Simulation summary

Compound & Symmetry & Case & Method & DOS at the Fermi level [states/eV per atom] & avg. Fermi velocity v$_F$ [10⁵ m/s] & Strain energy [meV per atom] & σ$_{uniaxial}$ (tensile > 0) [GPa] \\
\hline
BV & Fm$\bar{3}$m & -2.25% [110] uniaxial strain, lateral dimensions fixed & LDA & 0.258 & 4.406 & 7.225 & -11.16 \\